At the r²SCAN+rVV10 level, an O atom (in C5H9O2; bonded to C; accepting an H bond from O) of reacted tBuCOOH (split into C5H9O2 (on Si) and H (on O)) on dried amorphous SiO2, with strained, exposed Si and 1.4 free OH per nm² (coverage 0.69 per nm²) (remark: one small patch, and a learned potential made the glass; the surface is metastable, as it has a lower form; other products may be lower) shows a bond length d(O-C) of 1.21 Å, a H-bond distance as acceptor, measured to the H on the donor O of 2.01 Å and a vertical offset Δz from the highest non-H atom of the pre-adsorption surface of 0.8 Å.